## H-covered Si(001)-2×1 with rebonded SB steps, reaction SiCl4(g) + H* → SiCl3* + HCl(g) (exchange with a surface group; the two bonds swap partners) at a surface Si atom that is rebonded to a step, 4.73 nm² cell
r2SCAN+rVV10 results
zero-point correction to the activation barrier (from the adsorbed state): -0.08 eV
zero-point correction to the transition-state energy (relative to the separated reactants): -0.06 eV
zero-point correction to the adsorption energy before reaction: 0.01 eV
zero-point correction to the reaction energy (from the separated reactants to the separated products): -0.05 eV

## 2×1-reconstructed Ge(100) with each dimer atom terminated by one H, reaction Ge-H* + Hf(NMe2)4 → Ge-Hf(NMe2)3* + HNMe2 (ligand exchange on a hydrogen-ended surface), 1.28 nm² cell
r2SCAN+rVV10 results
zero-point correction to the activation barrier (from the adsorbed state): -0.03 eV
zero-point correction to the transition-state energy (relative to the separated reactants): -0.02 eV
zero-point correction to the adsorption energy before reaction: 0.01 eV
zero-point correction to the reaction energy (from the separated reactants to the separated products): 0.12 eV